First-principles data

Crystal, Case, Functional, Remark, Result
gas-phase SiHCl₃···AlI₃ adduct formed prior to ligand exchange to SiHCl₂I and AlClI₂, singlet, ωB97X-D3(BJ), -, entropy change from the isolated reactants at 298 K and 1 bar -155.1 J/(mol K); overall charge on the first reactant's atoms by Hirshfeld (stockholder) partitioning 0.20 e
"hydroxylated α-Al2O3(0001), with 15.3 bridging OH per nm²", "ordered monolayer of the aminosilane C12H29NSi (O-H* + R-SiMe2(NMe2) → O-SiMe2R* + HNMe2, R = octyl), 2.04 molecules per nm², 2 per cell", r2SCAN+rVV10 on rev-vdW-DF2 geometries, not checked against measurements, grafting energy per molecule from the vapour onto the ungrafted surface (favourable when negative) -0.82 eV
NH₃ adsorbed on the Si-terminated CoSi₂(111) surface, -, RPBE//rev-vdW-DF2, the same calculation in rev-vdW-DF2 missed its lab check on binding energies, "ΔG_ads (harmonic approximation, 200 °C, 10 Pa) 0.68 eV; ΔG_ads (harmonic approximation, 300 °C, 10 Pa) 0.90 eV; ΔG_ads (harmonic approximation, 400 °C, 10 Pa) 1.12 eV"
"interstitial H in a metal/insulator/metal stack of amorphous HfO₂ between W(110) electrodes, with 6.2 more O per nm²", "3.8 Å inside the electrode from interface 1, 8.8×10¹³ per cm²", LAK, one site in one model; not checked against measurements, "defect formation energy at the electrode Fermi level, referenced to H₂ molecules 0.94 eV"